DFT results

We ran DFT-r2SCAN on the point defect Ni_Fe in Cr6MnFe in No. 123 (sublattice concentration 1/4) (remark: doubtful: the cells may be in different spin or electronic states, so their differences needn't come from the stated change) and found that its energy of substitution is -1.6 eV.